Calculated properties

At the PBEsol level, Ba2TlVO6 (Fm-3m) shows a B_0 of 138 GPa.
According to PET-OMat-S (machine-learned potential), Hf2WAu (P4/mmm) has a modulus of rigidity (Hill average) of 51.45 GPa, a Young's modulus (Voigt–Reuss–Hill average) of 138.7 GPa, a C11 of 218.1 GPa, a C12 of 139.5 GPa, a C13 of 123.8 GPa and a C33 of 172.3 GPa.